AlSb (space group F-43m), W on Al's site | r²SCAN+rVV10 | distance from the W atom to its nearest neighbour, Sb (charge +1): 2.68 Å | displacement of the W atom from the lattice site (charge +1): 0.08 Å | distance from the W atom to its nearest neighbour, Sb (charge 0): 2.68 Å | displacement of the W atom from the lattice site (charge 0): 0.07 Å